We ran PBE on aluminum on the silicon site (next to 3 Hf, 2 Si and 4 Ti) in ordered Hf0.5Ti0.5Si (#31) (1 of 16 replaced) and found that its DOS within ~0.4 eV of E_F is 0.373 states/eV per atom.
We ran r2SCAN on oxygen on the carbon site (site 2 of 3) in Hf2Ta3C5 (#166) (dopant: O, 6.67%) and found that its DOS within ~0.4 eV of E_F is 0.233 states/eV per atom.
When ordered Pt2Si0.25Ge0.75 (#139) is calculated with PBE, the DOS within ~0.4 eV of E_F is 0.269 states/eV per atom.
We ran PBE on neutral interstitial hydrogen in cubic Laves phase SrPd2 (simulation box of 24 atoms) and found that its DOS within ~0.4 eV of E_F is 0.440 states/eV per atom.
We ran r2SCAN on vanadium on the tantalum site in TiTaC2 (#166) (1 of 8 replaced) and found that its DOS within ~0.4 eV of E_F is 0.295 states/eV per atom.
When neutral cobalt on the nickel site in CoNiSi4 (#59) (simulation box of 24 atoms) is calculated with PBE, the DOS within ~0.4 eV of E_F is 0.243 states/eV per atom.
We ran revPBE on alpha-Ti3AlC2 (remark: doubtful: the average over energy may be far from the value at the Fermi level itself, and can even change the other way) and found that its DOS within ~0.4 eV of E_F is 0.318 states/eV per atom.
We ran r2SCAN on Na2In3Pb3 (#47) and found that its DOS within ~0.4 eV of E_F is 0.469 states/eV per atom.
When Ti4Ni4SiGe3 (Pm) is calculated with LDA, the DOS within ~0.4 eV of E_F is 0.505 states/eV per atom and the mixing energy relative to TiNiGe and TiNiSi in the Pnma structure is -0.656 meV/atom.
We ran PBE on arsenic on the silicon site in Ta4C3Si (#194) (dopant: As, 25%) and found that its DOS within ~0.4 eV of E_F is 0.352 states/eV per atom.
When CSi3 (P-4m2) is calculated with PBEsol, the DOS within ~0.4 eV of E_F is 0.151 states/eV per atom.
We ran LAK on a substitutional ruthenium impurity in hcp Os (1 of 36 replaced) and found that its DOS within ~0.4 eV of E_F is 0.548 states/eV per atom.
When a neutral nitrogen vacancy (next to 2 Hf, 2 Nb and 2 Ti) in ordered Hf0.5Ti0.5NbN2 (#25) (simulation box of 32 atoms) is calculated with PBE, the DOS within ~0.4 eV of E_F is 0.407 states/eV per atom.
We ran WC on sulfur on the carbon site (next to 5 Ta and 1 Ti) in Ta3TiC4 (#12) (dopant: S, 25%) and found that its DOS within ~0.4 eV of E_F is 0.405 states/eV per atom.
When ordered Hf0.5Ti0.5B2 (#71) is calculated with r2SCAN, the DOS within ~0.4 eV of E_F is 0.114 states/eV per atom.
When Tl2AgTiF6 (#225) is calculated with RPBE (remark: doubtful), the DOS within ~0.4 eV of E_F is 0.489 states/eV per atom.
When phosphorus on the arsenic site (4-fold site) in FeNiAs4 (#166) (1 of 16 replaced) is calculated with MS2, the DOS within ~0.4 eV of E_F is 0.485 states/eV per atom.
When PtPBr (#156) is calculated with rev-vdW-DF2, the DOS within ~0.4 eV of E_F is 0.166 states/eV per atom.
When D019 YAl3 (P63/mmc) is calculated with PBEsol, the DOS within ~0.4 eV of E_F is 0.337 states/eV per atom.
When aluminum on the lead site in PbSi5 (#156) (1 of 4 replaced) is calculated with PBE, the DOS within ~0.4 eV of E_F is 0.113 states/eV per atom.
We ran PBE on K2WBr6 (#225) (remark: doubtful) and found that its DOS within ~0.4 eV of E_F is 0.762 states/eV per atom.
We ran PBEsol on a neutral hafnium vacancy (site 1 of 2) in Hf3NbO8 (#25) (simulation box of 24 atoms) (remark: doubtful) and found that its DOS within ~0.4 eV of E_F is 0.361 states/eV per atom.
We ran PBEsol on mercury on the aluminum site (site 1 of 4) in Nb3Al5 (#47) (1 of 20 replaced) and found that its DOS within ~0.4 eV of E_F is 0.511 states/eV per atom.
We ran PBE on arsenic on the tin site (next to 2 Ge and 2 Sn) in ordered Sn0.5Ge0.25Si0.25 (#25) (dopant: As, 6.25%) (remark: doubtful) and found that its DOS within ~0.4 eV of E_F is 0.158 states/eV per atom.